| compound | space group | system | method | result |
|---|---|---|---|---|
| Cd3ZnSe3Te | Cm, monoclinic | at 1.5 GPa | GGA-PBEsol | lowest optical phonon at the zone centre (negative if imaginary) 24.51 cm⁻¹ |
| rock-salt scandium monosulfide | Fm-3m, cubic | -2.25% uniaxial strain along [001] | GGA-PBEsol | lowest optical phonon at the zone centre (negative if imaginary) 318.9 cm⁻¹ |
| cubic perovskite BaMoO3 | Pm-3m, cubic | -3% uniaxial strain along [111], other dimensions held | GGA-PBEsol | lowest optical phonon at the zone centre (negative if imaginary) 142.0 cm⁻¹ |
| Cs2AuCl | R-3m | - | GGA-PBEsol | lowest optical phonon at the zone centre (negative if imaginary) 45.19 cm⁻¹; mean electronic relative permittivity 3.156; long-wavelength refractive index (mean over directions) 1.777; birefringence (extraordinary less ordinary index) -0.031 |